First-principles data

With r²SCAN+U, we obtain for KFe3(SO4)2(OH)6 [R-3m] a formation energy from the elements of -1.56 eV/atom.
With r²SCAN, we obtain for the (0001) surface of Ta2TeSe3 [P63/mmc] (slab: large) an OOH adsorption energy (r2SCAN) of 4.44 eV.